At the PBEsol+DMFT level, tetragonal BaCrNiAs2 [No. 119] (at 8 GPa) shows a largest long-lived d-shell local moment in the paramagnetic state of 1.753 Bohr magnetons, a largest unscreened (instantaneous) d-shell local moment of 2.643 Bohr magnetons and a quasiparticle mass enhancement factor m*/mb of 3.092.
According to PBEsol+DMFT, trigonal RuAu [No. 164] has a largest long-lived d-shell local moment in the paramagnetic state of 0.151 Bohr magnetons, a largest unscreened (instantaneous) d-shell local moment of 1.604 Bohr magnetons and a quasiparticle mass enhancement factor m*/mb of 1.188.
At the PBEsol+DMFT level, monoclinic HfZrNiS4 [No. 8] shows a largest long-lived d-shell local moment in the paramagnetic state of 0.021 Bohr magnetons and a largest unscreened (instantaneous) d-shell local moment of 0.997 Bohr magnetons.
At the PBEsol+DMFT level, tetragonal FeCo2AlC [No. 123] shows a largest long-lived d-shell local moment in the paramagnetic state of 0.622 Bohr magnetons, a largest unscreened (instantaneous) d-shell local moment of 1.822 Bohr magnetons and a quasiparticle mass enhancement factor m*/mb of 1.868.
According to PBEsol+DMFT, orthorhombic VMoP2 [No. 26] has a largest long-lived d-shell local moment in the paramagnetic state of 0.221 Bohr magnetons, a largest unscreened (instantaneous) d-shell local moment of 1.861 Bohr magnetons and a quasiparticle mass enhancement factor m*/mb of 1.220.
At the PBEsol+DMFT level, orthorhombic Pb2IrRhN2 [No. 47] shows a largest long-lived d-shell local moment in the paramagnetic state of 0.064 Bohr magnetons, a largest unscreened (instantaneous) d-shell local moment of 1.224 Bohr magnetons and a quasiparticle mass enhancement factor m*/mb of 1.035.
At the PBEsol+DMFT level, Ti2Cu2C [R-3m] shows a largest long-lived d-shell local moment in the paramagnetic state of 0.070 Bohr magnetons, a largest unscreened (instantaneous) d-shell local moment of 1.574 Bohr magnetons and a quasiparticle mass enhancement factor m*/mb of 1.094.
According to PBEsol+DMFT, orthorhombic MnIrPtAu [No. 47] (remark: not the ground state) has a largest long-lived d-shell local moment in the paramagnetic state of 3.837 Bohr magnetons and a largest unscreened (instantaneous) d-shell local moment of 3.959 Bohr magnetons.
At the PBEsol+DMFT level, WNi2 [Immm] shows a largest long-lived d-shell local moment in the paramagnetic state of 0.054 Bohr magnetons, a largest unscreened (instantaneous) d-shell local moment of 1.046 Bohr magnetons and a quasiparticle mass enhancement factor m*/mb of 1.200.
At the PBEsol+DMFT level, orthorhombic Zr2Co2Ag [No. 71] (+0.75% (001) biaxial strain) shows a largest long-lived d-shell local moment in the paramagnetic state of 0.242 Bohr magnetons, a largest unscreened (instantaneous) d-shell local moment of 1.456 Bohr magnetons and a quasiparticle mass enhancement factor m*/mb of 1.293.
At the PBEsol+DMFT level, rhombohedral Cu3Ni [No. 166] shows a largest long-lived d-shell local moment in the paramagnetic state of 0.209 Bohr magnetons, a largest unscreened (instantaneous) d-shell local moment of 0.987 Bohr magnetons and a quasiparticle mass enhancement factor m*/mb of 1.564.
At the PBEsol+DMFT level, rhombohedral Ti2InB6 [No. 166] shows a largest long-lived d-shell local moment in the paramagnetic state of 0.069 Bohr magnetons, a largest unscreened (instantaneous) d-shell local moment of 1.571 Bohr magnetons and a quasiparticle mass enhancement factor m*/mb of 1.108.